Calculated properties

bare Si(111), with adatoms and rest atoms (2×2), surface Si atom (bonded to 3 Si, and to Cl of the adsorbate; 1.2 Å below the adsorbate-free surface's top heavy atom) beside reacted HfCl4 (split into Cl3Hf (on Si) and Cl (on Si)), coverage 0.65 per nm²; PBEsol ΔSCF on r²SCAN+rVV10 geometries (remark: its lab check passed, but had no case like this; the real surface's full reconstruction is left out; other products may be lower); core-level Si 2p3/2 binding energy (from the vacuum level of the adsorbate-free surface, calibrated to one measured line) 105.05 eV; core-level Si 2p3/2 binding-energy shift (relative to the substrate's own line) 0.82 eV